Calculated properties

Task: estimate the GGA-PBEsol result for Ca3InO(11-20) surface [P63/mmc] (film thickness 10.2 Å).
Answer: WF 3.32 eV

Task: estimate the HSE06 hybrid DFT result for a (0001)-oriented film of NbRu3 (about 9 Å thick, with cobalt in place of the outermost ruthenium) (remark: doubtful).
Answer: WF 4.11 eV

Task: estimate the HSE06 hybrid DFT result for a (001) film of Sc2GaSn3 (about 8 Å thick (on the ordered crystal's own axes)).
Answer: WF 4.35 eV

Task: estimate the r2SCAN meta-GGA result for the (101) surface of Ba2LaRh [P4/nmm] (8.0 Å film).
Answer: WF 2.37 eV

Q: What does r2SCAN meta-GGA give for Ti2ZnN(10-10) surface [P63/mmc] (film thickness 10.3 Å)?
A: The WF is 4.01 eV.

Q: What does HISS give for a (100)-oriented film of RuAl8 (≈13-Å-thick layer, film plane {110} in the underlying cubic frame, outermost Al exchanged for Ga)?
A: The WF is 4.22 eV.

Task: estimate the r2SCAN meta-GGA result for the (100) surface of Pd2Ni [I4/mmm] (4.1 Å film).
Answer: WF 4.60 eV

Q: What does HSE12s give for MnFe2Ni(11-20) surface [P3m1] (film thickness 7.3 Å)?
A: The WF is 3.77 eV.

Q: What does HSE06 hybrid DFT give for an isolated sheet of HfTa2TiSe8 (remark: doubtful: the cell's symmetry or starting geometry may have kept it from a lower structure)?
A: The WF is 5.10 eV.

Task: estimate the HSE06 hybrid DFT result for B2 LuCd(110) surface (film thickness 7.7 Å).
Answer: WF 3.93 eV

Task: estimate the HSE06 hybrid DFT result for ScAlGe(100) surface [Cmcm] (film thickness 9.8 Å).
Answer: WF 3.88 eV

Task: estimate the r2SCAN meta-GGA result for a (001)-oriented film of Pd2Al (about 15 Å thick, with gold in place of the outermost palladium).
Answer: WF 4.83 eV